Computed values

With PET-OMat-S (machine-learned potential), we obtain for the neutral P vacancy (next to 3 Cu) in Sr2NiCuP2 in #187 (24 atoms per supercell, pure elements as reference) a ΔEf of 3.2 eV. With HSE06 hybrid DFT, we obtain for the neutral N vacancy (site 1 of 3) in Ta3W2N5 in #187 (40 atoms per supercell, pure elements as reference) (remark: doubtful: it includes the strain energy of another functional's geometry) a ΔEf of 1.0 eV. With r2SCAN meta-GGA, we obtain for a neutral N vacancy (site 2 of 8) in Sc3GaAl4N8 in Cm (32-atom cell, from the pure elements) a ΔEf of 4.6 eV. With DFT (PBEsol), we obtain for a neutral Ba vacancy (site 2 of 3) in Ba3CaTe4 in P2/c (32-atom cell, from the pure elements) a ΔEf of 5.9 eV. Calculations on the neutral As vacancy (next to 4 Al) in Ga3Al2As3Sb2 in #44 (30 atoms per supercell, pure elements as reference) with DFT (PBEsol) yield a ΔEf of 3.6 eV. Calculations on neutral Mn on the Nb site in Nb6MnRh in #200 (32 atoms per supercell, pure elements as reference) with DFT (PBEsol) (remark: doubtful) yield a ΔEf of 0.4 eV. Calculations on a neutral Al interstitial in RhCo2Al4 in R-3m (28-atom cell, from the pure elements) with PET-OMat-S (machine-learned potential) yield a ΔEf of -0.6 eV. With WC, we obtain for a neutral Sn vacancy in Zr5BSn3 in P63/mcm (36-atom cell, from the pure elements) (remark: doubtful: it includes the strain energy of another functional's geometry) a ΔEf of 3.9 eV. Calculations on neutral La on the Y site (site 1 of 2) in La12Y3In in #123 (32 atoms per supercell, pure elements as reference) with r2SCAN meta-GGA yield a ΔEf of -0.1 eV. Calculations on the neutral Nb vacancy in NbMo2Pt in #131 (32 atoms per supercell, pure elements as reference) with HSE06 hybrid DFT (remark: doubtful: it includes the strain energy of another functional's geometry) yield a ΔEf of 2.4 eV. With r2SCAN+D4, we obtain for the neutral Sr vacancy in NaSrAs in #216 (24 atoms per supercell, pure elements as reference) (remark: doubtful: it includes the strain energy of another functional's geometry) a ΔEf of 4.7 eV. With N12, we obtain for a neutral Nb interstitial in Nb3Ni5Sb5 in C2 (26-atom cell, from the pure elements) (remark: doubtful: it includes the strain energy of another functional's geometry) a ΔEf of 0.2 eV. With DFT (PBEsol), we obtain for a neutral Ba-on-Sr antisite in BaSrTe2 in R3m (28-atom cell, from the pure elements) a ΔEf of 0.0 eV. With DFT (PBEsol), we obtain for the neutral Ga vacancy (site 4 of 6) in Ga6NPAs4 in #8 (36 atoms per supercell, pure elements as reference) a ΔEf of 3.2 eV. Calculations on the neutral Ag self-interstitial in Ca4MgAg in #123 (24 atoms per supercell, pure elements as reference) with PET-MAD-S 1.6 (machine-learned potential) yield a ΔEf of 0.1 eV. With DFT-LDA, we obtain for the neutral Ag self-interstitial in Ag3GaBi3S8 in #166 (30 atoms per supercell, pure elements as reference) (remark: doubtful: it includes the strain energy of another functional's geometry) a ΔEf of -0.5 eV.